DFT results

r2SCAN+SOC predicts that the neutral silicon vacancy (V_Si) (site 2 of 3) in La2Rh3ZnSi4 (P-4m2) (40-site supercell) has a mean density of states in a window of roughly ±0.4 eV centred on EF of 0.600 states/eV per atom. HSEsol predicts that palladium on the gold site (Pd_Au) (12-fold site) in Au4AgCu2 (Pbam) (1 out of 16) has a mean density of states in a window of roughly ±0.4 eV centred on EF of 0.254 states/eV per atom. HSE12 gives aluminum on the indium site (Al_In) (site 2 of 3) in Ag2In5 (I4/mmm) (1 out of 25) a mean density of states in a window of roughly ±0.4 eV centred on EF of 0.336 states/eV per atom. GGA-PBEsol predicts that ordered MnAl0.75Ga0.25Ge (I4mm) has a mean density of states in a window of roughly ±0.4 eV centred on EF of 0.545 states/eV per atom, a spin polarization near EF of -41.37 %, a G_Hill of 67.11 GPa, a VRH Young's modulus of 173.2 GPa, a largest normal-mode wavenumber at the simulation cell's Brillouin-zone center of 349.1 1/cm and a largest atomic spin magnetic moment of 1.716 μB. r2SCAN+rVV10 predicts that 6H-BaRuO3 has a mean density of states in a window of roughly ±0.4 eV centred on EF of 0.632 states/eV per atom. GGA-PBEsol predicts that TaW7 (P4/mmm) has a mean density of states in a window of roughly ±0.4 eV centred on EF of 0.405 states/eV per atom. HSE12s gives a neutral Ni interstitial in Ni4Ag3In3 (P-3m1) (30-atom cell) a mean density of states in a window of roughly ±0.4 eV centred on EF of 0.364 states/eV per atom. HISS predicts that the neutral arsenic vacancy (V_As) (site 3 of 3) in Ga2NAs (Pm) (24-site supercell) has a mean density of states in a window of roughly ±0.4 eV centred on EF of 0.109 states/eV per atom.